Computed values

| Formula | Space group | Case | Functional | Remark | Result |
|---|---|---|---|---|---|
| V3Sr2BaO9 | No. 164 | - | PBEsol+DMFT | - | largest local d moment surviving at long times in the paramagnet 0.418 Bohr magnetons; max. instantaneous d moment 1.585 Bohr magnetons; mass enhancement m*/m 1.636 |
| zirconium orthogermanate (ZrGeO4) | No. 15 | Fe_Zr, 1 in every 4 substituted | PBEsol+DMFT | - | largest local d moment surviving at long times in the paramagnet 4.062 Bohr magnetons; max. instantaneous d moment 4.164 Bohr magnetons |
| Ba3Mn2WO9 | P-3m1 | neutral O vacancy (next to 1 Mn and 1 W), 30-atom cell | PBEsol+DMFT | - | largest local d moment surviving at long times in the paramagnet 4.490 Bohr magnetons; max. instantaneous d moment 4.552 Bohr magnetons |
| MnGeCl4 | C2/m | neutral Mn vacancy, 36-atom cell | PBEsol+DMFT | - | largest local d moment surviving at long times in the paramagnet 4.858 Bohr magnetons; max. instantaneous d moment 4.872 Bohr magnetons |
| Sn2Co2Cu | No. 13 | Pt_Co (11-fold site), 1 in every 12 substituted | PBEsol+DMFT | - | largest local d moment surviving at long times in the paramagnet 0.299 Bohr magnetons; max. instantaneous d moment 1.387 Bohr magnetons |
| Ga3CoTi2 | No. 194 | (10-10) face, film thickness 4.3 Å | PBEsol+DMFT | - | largest local d moment surviving at long times in the paramagnet 0.548 Bohr magnetons; max. instantaneous d moment 1.709 Bohr magnetons; mass enhancement m*/m 1.617 |
| RuSrBa2O6 | No. 87 | - | PBEsol+DMFT | not the ground state | largest local d moment surviving at long times in the paramagnet 1.484 Bohr magnetons; max. instantaneous d moment 2.119 Bohr magnetons |
| Ru3Sc4Si | No. 123 | - | PBEsol+DMFT | - | largest local d moment surviving at long times in the paramagnet 0.078 Bohr magnetons; max. instantaneous d moment 1.441 Bohr magnetons; mass enhancement m*/m 1.055 |